Compound & System & Functional & Remark & Result \\
\hline
the reaction Ta(CH3O)2* + H* → Ta(CH3O)* + CH3OH* on Si-terminated TaSi2(10-12) & - & harmonic transition-state theory on r²SCAN+rVV10//rev-vdW-DF2 & the same calculation in rev-vdW-DF2 missed its lab check on barriers; a lower path, on which other bonds change too, may exist & log10 of the forward rate constant in site⁻¹ s⁻¹ at 200 °C and unit coverages -5.7; log10 of the forward rate constant in site⁻¹ s⁻¹ at 300 °C and unit coverages -2.3; log10 of the forward rate constant in site⁻¹ s⁻¹ at 400 °C and unit coverages 0.0; base-10 logarithm of the per-site reverse rate constant in s⁻¹ at 300 °C and unit coverages 7.4 \\
the reaction CH3CHCH* → CH2CHCH* + H* on Al/Ir-terminated IrAl(110) & - & harmonic transition-state theory on RPBE//rev-vdW-DF2 & - & 200 °C forward rate constant, log10(k/s⁻¹) 2.9; 300 °C forward rate constant, log10(k/s⁻¹) 4.6; 400 °C forward rate constant, log10(k/s⁻¹) 5.9; base-10 logarithm of the per-site reverse rate constant in s⁻¹ at 300 °C and unit coverages 5.0 \\
H-transfer step from adsorbed BHCl to the Cu(111) surface, BHCl* → BCl* + H* & - & harmonic transition-state theory on r²SCAN+rVV10//rev-vdW-DF2 & the same calculation in rev-vdW-DF2 missed its lab check on barriers & 200 °C forward rate constant, log10(k/s⁻¹) 10.1; 300 °C forward rate constant, log10(k/s⁻¹) 10.6; 400 °C forward rate constant, log10(k/s⁻¹) 11.0; base-10 logarithm of the per-site reverse rate constant in s⁻¹ at 300 °C and unit coverages 9.6 \\
elementary step Al(N(CH3)2)Br* → N(CH3)2* + AlBr* on Al3Ti(110) (Al termination) & - & harmonic transition-state theory on r²SCAN+rVV10//rev-vdW-DF2 & the same calculation in rev-vdW-DF2 missed its lab check on barriers & 200 °C forward rate constant, log10(k/s⁻¹) 2.3; 300 °C forward rate constant, log10(k/s⁻¹) 4.2; 400 °C forward rate constant, log10(k/s⁻¹) 5.6; base-10 logarithm of the per-site reverse rate constant in s⁻¹ at 300 °C and unit coverages 8.1 \\
elementary step SiHN(C(CH3)(NCH3))(CH3)* → SiN(C(CH3)(NCH3))(CH3)* + H* on the (10-11) surface of ruthenium & - & harmonic transition-state theory on r²SCAN+rVV10//rev-vdW-DF2 & the same calculation in rev-vdW-DF2 missed its lab check on barriers; no saddle, as the path falls straight to the products & 200 °C forward rate constant, log10(k/s⁻¹) 9.9; 300 °C forward rate constant, log10(k/s⁻¹) 10.4; 400 °C forward rate constant, log10(k/s⁻¹) 10.9; base-10 logarithm of the per-site reverse rate constant in s⁻¹ at 300 °C and unit coverages 5.0 \\
MoO* dissociation to Mo* and O* on Mo(110) at a preadsorbed C coverage of 7.1 nm⁻² & in-plane cell area 1.12 nm² & harmonic transition-state theory on optB88-vdW//rev-vdW-DF2 & the same calculation in rev-vdW-DF2 missed its lab check on clean surfaces' barriers; the surface itself rearranges; the layer rearranges into a higher form than its reference, and a lower one may exist; the layer has a lower arrangement that the search missed; the search may have missed a lower arrangement of the layer; may include a further rebuilding of the surface; only an estimate, as no saddle converged & 200 °C forward rate constant, log10(k/s⁻¹) 3.4; 300 °C forward rate constant, log10(k/s⁻¹) 5.1; 400 °C forward rate constant, log10(k/s⁻¹) 6.3 \\
reaction Ir(EtCp)(cod)* → Ir(cyclo[CCH2CH2CHCHCH2CH2CH])(EtCp)* + H* on Ir(111) precovered with 5.6 NH per nm² & 1.61 nm² cell, cod: 1,5-cyclooctadiene & harmonic transition-state theory on RPBE//rev-vdW-DF2 & the layer has a lower arrangement that the search missed; the layer rearranges into a higher form than its reference, and a lower one may exist; the search may have missed a lower arrangement of the layer; may be too fast, as any rise to the separated fragments isn't counted; the reactant is unbound in this method, so this means little & 200 °C forward rate constant, log10(k/s⁻¹) -6.3; 300 °C forward rate constant, log10(k/s⁻¹) -2.9; 400 °C forward rate constant, log10(k/s⁻¹) -0.5 \\
dissociation step *CH3NC(CH3)(O)NCH3 → *CH3NC(CH3)O + *CH3N on the (111) facet of Ni & - & harmonic transition-state theory on r²SCAN+rVV10//rev-vdW-DF2 & the same calculation in rev-vdW-DF2 missed its lab check on barriers & 200 °C forward rate constant, log10(k/s⁻¹) 10.7; 300 °C forward rate constant, log10(k/s⁻¹) 11.2; 400 °C forward rate constant, log10(k/s⁻¹) 11.6; base-10 logarithm of the per-site reverse rate constant in s⁻¹ at 300 °C and unit coverages -5.3 \\